Computed values

the gas-phase dissociative ionization e⁻ + ZnEtI → ZnI⁺ + C2H5 + 2 e⁻ was studied in ωB97M-V//ωB97X-D3(BJ) (remark: not checked against measurements), where its minimum energy thermochemically required for the reaction at 0 K equals 11.10 eV.